{"formula": "Hf3Ta2AlC2 (hafnium tantalum aluminum carbide)", "sg": "P3m1", "xc": "PET-OMat-S (machine-learned potential)", "remark": "doubtful: the cell is unstable against strain in DFT", "elastic stiffness constant C44 [GPa]": 51.21, "ν (Hill average)": 0.302, "longitudinal wave velocity of the polycrystalline aggregate [km/s]": 4.426, "aggregate shear-wave velocity V_S [km/s]": 2.357, "Debye temperature (elastic) [K]": 309.2}
{"formula": "Cs2CdZnF6 (cesium cadmium zinc fluoride)", "sg": "I4/mmm", "xc": "RS-DDH", "calculated E_g [eV]": 7.5}
{"formula": "intermetallic MnCoIn", "sg": "I4mm", "xc": "PBEsol+DMFT", "largest paramagnetic-state d-shell local moment at long times [Bohr magnetons]": 3.377, "largest unscreened (instantaneous) d-shell local moment [Bohr magnetons]": 3.555}
{"formula": "SnPbK2GeTe4", "sg": "Cm", "xc": "PET-MAD-S 1.6 (machine-learned potential)", "cell volume per atom [Å3/atom]": 35}